Simulation summary

We ran Ziman's formula (on r2SCAN's electron-phonon coupling, with PBEsol's spin-orbit correction) on HfZr2N (C2221) (spin-orbit: if heavy) and found that its rise of the phonon-limited resistivity with temperature at 300 K in r2SCAN, with any correction for spin-orbit coupling is 0.372 % per K.
We ran Ziman's formula (on r2SCAN's electron-phonon coupling, with PBEsol's spin-orbit correction) on Sc3Sb2Te (Immm) and found that its rise of the phonon-limited resistivity with temperature at 300 K in r2SCAN, with any correction for spin-orbit coupling is 0.367 % per K.
We ran Ziman's formula (on r2SCAN's electron-phonon coupling, with PBEsol's spin-orbit correction) on BaZr4Te8 (P-3m1) (spin-orbit: if heavy) and found that its rise of the phonon-limited resistivity with temperature at 300 K in r2SCAN, with any correction for spin-orbit coupling is 0.342 % per K.
When Na3In2Sn (P21/m) is calculated with Ziman's formula (on r2SCAN's electron-phonon coupling, with PBEsol's spin-orbit correction), the rise of the phonon-limited resistivity with temperature at 300 K in r2SCAN, with any correction for spin-orbit coupling is 0.343 % per K.
When HfZrN2 (R-3m) is calculated with Ziman's formula (on r2SCAN's electron-phonon coupling, with PBEsol's spin-orbit correction), the rise of the phonon-limited resistivity with temperature at 300 K in r2SCAN, with any correction for spin-orbit coupling is 0.409 % per K.
We ran Ziman's formula (on r2SCAN's electron-phonon coupling, with PBEsol's spin-orbit correction) on Ta3Be2 (P4/mbm) and found that its rise of the phonon-limited resistivity with temperature at 300 K in r2SCAN, with any correction for spin-orbit coupling is 0.372 % per K.
When 1T-titanium ditelluride is calculated with Ziman's formula (on r2SCAN's electron-phonon coupling, with PBEsol's spin-orbit correction), the rise of the phonon-limited resistivity with temperature at 300 K in r2SCAN, with any correction for spin-orbit coupling is 0.354 % per K.
We ran Ziman's formula (on r2SCAN's electron-phonon coupling, with PBEsol's spin-orbit correction) on CrB-type ThRu and found that its rise of the phonon-limited resistivity with temperature at 300 K in r2SCAN, with any correction for spin-orbit coupling is 0.345 % per K.
When Ca2Ir2Si (C2/c) is calculated with Ziman's formula (on r2SCAN's electron-phonon coupling, with PBEsol's spin-orbit correction), the rise of the phonon-limited resistivity with temperature at 300 K in r2SCAN, with any correction for spin-orbit coupling is 0.375 % per K.
When Sc3IrO (Cmcm) is calculated with Ziman's formula (on r2SCAN's electron-phonon coupling, with PBEsol's spin-orbit correction), the rise of the phonon-limited resistivity with temperature at 300 K in r2SCAN, with any correction for spin-orbit coupling is 0.377 % per K.
When Hf4ZrC4 (I4/m) is calculated with Ziman's formula (on r2SCAN's electron-phonon coupling, with PBEsol's spin-orbit correction), the rise of the phonon-limited resistivity with temperature at 300 K in r2SCAN, with any correction for spin-orbit coupling is 0.478 % per K.
We ran Ziman's formula (on r2SCAN's electron-phonon coupling, with PBEsol's spin-orbit correction) on tungsten semicarbide (W2C) (Pbcn) and found that its rise of the phonon-limited resistivity with temperature at 300 K in r2SCAN, with any correction for spin-orbit coupling is 0.380 % per K.
When Cu4Au5 (I4/mmm) is calculated with Ziman's formula (on r2SCAN's electron-phonon coupling, with PBEsol's spin-orbit correction), the rise of the phonon-limited resistivity with temperature at 300 K in r2SCAN, with any correction for spin-orbit coupling is 0.345 % per K.
When Ta3V2B6 (Cmmm) is calculated with Ziman's formula (on r2SCAN's electron-phonon coupling, with PBEsol's spin-orbit correction), the rise of the phonon-limited resistivity with temperature at 300 K in r2SCAN, with any correction for spin-orbit coupling is 0.456 % per K.
We ran Ziman's formula (on r2SCAN's electron-phonon coupling, with PBEsol's spin-orbit correction) on HfTiGe4 (Amm2) and found that its rise of the phonon-limited resistivity with temperature at 300 K in r2SCAN, with any correction for spin-orbit coupling is 0.373 % per K.
We ran Ziman's formula (on r2SCAN's electron-phonon coupling, with PBEsol's spin-orbit correction) on La8NiIr5 (I-4) and found that its rise of the phonon-limited resistivity with temperature at 300 K in r2SCAN, with any correction for spin-orbit coupling is 0.340 % per K.